First-principles data

We ran RPBE//r2SCAN+rVV10 on the removal of one surface atom as Al(g) on bare Al(100) following hydrogen adsorption, 3.1 × 10¹⁴ cm⁻² H added (1.27 nm² supercell) (remark: not checked against measurements; an upper bound) and found that its energy required for removal at the least strongly held site found, any ligands being taken from the surface is 3.71 eV.
When the removal of one surface atom as SiF2(g) on initially bare Si(100), with buckled dimers (p(2×2)), after adsorbing 8.5 F per nm² (1.18 nm² cell) is calculated with rev-vdW-DF2//r2SCAN+rVV10 (remark: not checked against measurements; a rebuilt layer, which a real surface needn't reach; an upper bound), the energy required for removal at the least strongly held site found, any ligands being taken from the surface is 2.64 eV.